Q: What does PBEsol give for SrRu2As2(100) surface in I4/mmm (thickness t = 6.3 Å)?
A: The work function φ is 4.02 eV.

Task: estimate the PBE result for ordered Ta0.5Nb0.5Te4 in P422.
Answer: enthalpy of formation -0.27 eV per atom

Task: estimate the PBEsol result for W3GeSi5(010) surface in Fmm2 (thickness t = 6.8 Å).
Answer: surface energy γ 2.58 J/m2

Q: What does PBE give for trigonal Ti2C(11-20) surface in R-3m (thickness t = 4.6 Å)?
A: The mean nearest-neighbour (NN) spacing is 2.038 Å, the distance between the top and bottom atomic planes of the slab is 3.016 Å and the shortest interatomic distance d_min is 2.017 Å.

Task: estimate the PBEsol result for a neutral C vacancy in GeSi4C in P3m1 (supercell of 24 atoms).
Answer: DOS within ~0.4 eV of EF 0.190 states/eV per atom

Task: estimate the SevenNet-l3i5 (machine-learned potential) result for ZnO(10-10) surface (thickness t = 8.4 Å).
Answer: surface energy γ 0.84 J/m2

Task: estimate the r²SCAN result for the (001) surface of rock-salt InP in Fm-3m (8.2 Å film).
Answer: work function φ 4.88 eV
Experiment gives InP (zincblende, F-43m) a work function of 4.65 eV (5e+15 carriers per cm³, 300 K, n-type, photoemission).

Task: estimate the PBE result for a N-on-O substitution (site 2 of 2) in BaZrO3 in I4/mcm (dopant: N, 16.7%).
Answer: net μ_spin per cell 1 μB and highest spin magnetic moment among all atomic sites 0.272 μB

Task: estimate the HSE06 result for Ga6P3Sb2As in P1.
Answer: calculated largest gap near EF 1.227 eV and calculated energy gap between occupied and unoccupied states 1.227 eV

Q: What does r²SCAN+rVV10 give for Ge substituting for Si (site 4 of 4) in W3MoSi8 in P2/m (1 in 16)?
A: The DOS within ~0.4 eV of EF is 0.104 states/eV per atom.

Q: What does r²SCAN give for GaB3P4 in P-43m?
A: The harmonic mean of the directional hole effective masses is 0.243 m_e and the enthalpy of mixing ΔH_mix from the F-43m end members GaP and BP is 235.0 meV per atom.

Task: estimate the LDA result for In2CO(11-20) surface in P-6m2 (thickness t = 5.8 Å).
Answer: work function φ 5.00 eV

Q: What does r²SCAN give for ScZnAlO4(11-20) surface in R3m (thickness t = 6.4 Å)?
A: The surface energy γ is 1.30 J/m2.

Task: estimate the HSE06@PBE result for AgTlTe(010) surface in Pnma (thickness t = 4.9 Å).
Answer: CBM depth below vacuum 3.06 eV

Task: estimate the PBE+D3(BJ) result for a sheet of Ta3S5Te in Cm (1 layer).
Answer: cleavage energy Ecl 0.49 J/m2

Task: estimate the HSE06@PBE result for a N-on-O substitution (next to 1 Al and 2 Ga) in GaAlO3 in P2_1 (dopant: N, 16.7%).
Answer: calculated energy gap between occupied and unoccupied states 2.672 eV, net μ_spin per cell 1 μB and highest spin magnetic moment among all atomic sites 0.288 μB